With r2SCAN meta-GGA, we obtain for Y2IrCu2 (space group C2/m) a mean Bader charge (Y) of 1.64 e, a mean Bader charge (Ir) of -1.74 e and a mean Bader charge (Cu) of -0.77 e.
Calculations on AuHf3C (space group Pm-3m, cubic) with r2SCAN meta-GGA yield a mean Bader basin volume (Hf) of 14.2 Å³, a mean Bader basin volume (Au) of 31.2 Å³ and a mean Bader basin volume (C) of 13.5 Å³.
With r2SCAN meta-GGA, we obtain for MgBiKF6 (space group P-31c, trigonal) a r2SCAN gap without the coupling of 5.02 eV.
With r2SCAN meta-GGA, we obtain for BaCu2GaSn (space group P4/nmm) a resistivity times mean free path along worst axis of 62.1 ×10⁻¹⁶ Ω m².
With r2SCAN meta-GGA, we obtain for LaHf4N6 (space group Cmcm) a colour CIELAB (L*) of 49, a colour CIELAB (a*) of -2, a colour CIELAB (b*) of -12 and a colour CIELAB (C*) of 12.
With r2SCAN+U, we obtain for Mn2P3O12 (space group R-3, rhombohedral) a plasma frequency of 0.45 eV, a rms Fermi velocity of 0.44 ×10⁵ m/s, a resistivity times mean free path of 118 ×10⁻¹⁶ Ω m², a lowest plasma frequency of 0.39 eV, a highest plasma frequency of 0.54 eV and a resistivity times mean free path along best axis of 83.3 ×10⁻¹⁶ Ω m².
With r2SCAN+rVV10, we obtain for K2CdZr(C2O4)4·8H2O (space group I-4, tetragonal) an electron mass (in the ab plane) of 8.9 m_e.
Calculations on HfZrFe (space group C2/m) with r2SCAN meta-GGA yield an electrons per atom (filled shells, Hf 5d) of 3.1, a band centre from the Fermi level (filled shells, Hf 5d) of -1.78 eV, an electrons per atom (filled shells, Zr 4d) of 3.1, a band centre from the Fermi level (filled shells, Zr 4d) of -1.81 eV, an electrons per atom (filled shells, Fe 3d) of 6.9 and a band centre from the Fermi level (filled shells, Fe 3d) of -1.89 eV.